DFT results

According to r2SCAN, orthorhombic PtPd2Fe3 (Cmmm) has a magnetic moment at the Pd site of 0.38 μB and a magnetic moment at the Pt site of 0.43 μB.